Simulation summary

Calculations on V/Au(111) (single adatom) with DFT (PBEsol) (remark: the same calculation in r2SCAN+rVV10 missed its lab check on barriers) yield a hopping diffusion barrier E_hop along the lowest-barrier direction of 0.048 eV and an Ea for exchange with a surface atom of 0.600 eV.
With r²SCAN+rVV10, we obtain for Sb/Ni(111) (single adatom) (remark: this method missed its lab check on barriers) a hopping diffusion barrier E_hop along the lowest-barrier direction of 0.090 eV.